DFT results

[DFT-r2SCAN] low-density a-InGaZnO4 model with ρ = 4.75 g·cm⁻³, In atom (with a share of the trapped electrons; neighbours O at 2.11, 2.13 and 2.13 Å; nearest metal Ga at 2.63 Å; 1.46 Å from the defect) at an O vacancy (charge 0; the missing O was bonded to 2 In and 1 Ga; nearest metals In at 1.5 Å, Ga at 1.7 Å, Zn at 2.5 Å, In at 2.7 Å and Ga at 3.0 Å) (remark: not checked against measurements; a learned potential made the glass; includes a lasting rearrangement of the glass; with the core hole its sign may differ): initial-state In 1s binding energy relative to the average for indium in the defect-free film = 0.40 eV, initial-state In 1s core-level shift (CLS) from the same atom's binding energy in the pristine structure = 0.72 eV
[DFT-r2SCAN] amorphous In-Ga oxide (In:Ga = 3:1), In atom (neighbours O at 2.07, 2.12, 2.25, 2.25 and 2.35 Å; nearest metal Ga at 3.24 Å; 3.9 Å from the defect) at an O vacancy (charge +2; the missing O was bonded to 2 In and 1 Ga; nearest metals Ga at 2.0 Å, In at 2.5 Å, In at 3.0 Å, In at 3.2 Å and Ga at 3.4 Å) (remark: not checked against measurements; a learned potential made the glass; includes a lasting rearrangement of the glass; without the cell's charged background, about 0.2 eV higher per unit of positive charge; with the core hole its sign may differ): initial-state In 1s binding energy relative to the average for indium in the defect-free film = 0.61 eV, initial-state In 1s core-level shift (CLS) from the same atom's binding energy in the pristine structure = 0.43 eV